TiNbVIr(110) surface in F-43m, #216, 8.7 Å thick by r2SCAN+SOC => workfunction 4.46 eV
La3AlO in Pm-3m by OFR2 => DOS near EF (about ±0.4 eV) 0.705 states/eV per atom
CrAlSe3 in Cmc21, #36, 2D slab, thickness of 2 layers by rVV10 => calculated bandgap energy 0.70 eV
2H-CrS2 in P63/mmc, Al substituting for Cr, 1 in 8 by rVV10 => a-axis length 3.138 angstrom, c-axis lattice parameter 12.09 angstrom, mean distance between the dopant and its 6 nearest neighbours 2.390 angstrom, change in average atomic volume 2.215 %
CaAl2O4 in P21/m, (010) surface, 5.7 Å film by DFT-r2SCAN => surface energy 1.15 J/m²
Co2Ni7PtPd2 in I4mm, #107 by EAM (force field) => atomic volume 11.9 Å^3/atom
RuPdGa2, (110) film, about 9 Å thick, with Sn for the outermost Ga by v2-sregTM => calculated bandgap energy 0.00 eV
defect chalcopyrite HgAl2S4, Va_Al[0] (site 1 of 2), 35-site supercell by DFT-r2SCAN => mean outward relaxation of the nearest neighbours around the defect -0.095 angstrom, largest displacement of a host atom 0.602 angstrom
AgAlS2 in P3m1, #156, Hg_Ag, 1 of 9 replaced by r2SCAN+rVV10 => ΔE_sub 1.09 eV
MgMoFe4 in F-43m, #216, H_i[0], 24-atom cell, chemical potentials of the pure elements by DFT-PBEsol (remark: doubtful) => E_f 0.26 eV
PdAg5Sn2 in P3m1, (11-20) surface, 6.1 Å film by DFT-HSE06 => DOS near EF (about ±0.2 eV) 0.242 states/eV per atom
ordered Ga0.5Al0.5As0.75Sb0.25 in Cmm2, #35, Ge_As (site 1 of 2), 1 of 12 replaced by LAK (remark: doubtful: it includes the strain energy of another functional's geometry) => ΔE_sub 1.62 eV
LiMoOsAl in F-43m, #216 by optB88-vdW => DOS near EF (about ±0.4 eV) 0.231 states/eV per atom
SrScPd2Al in I-4m2, #119, Sn_Al, 1 of 5 replaced by DFT-HSE06 => ΔE_sub -0.15 eV
BaSr2RuSb2O6 in P3m1 by DFT-r2SCAN => DOS near EF (about ±0.4 eV) 0.301 states/eV per atom
Ta5Rh4Pt(110) surface in P4/mmm, #123, 4.0 Å thick by DFT (LDA) (remark: doubtful: it includes the strain energy of another functional's geometry) => surface energy 3.15 J/m²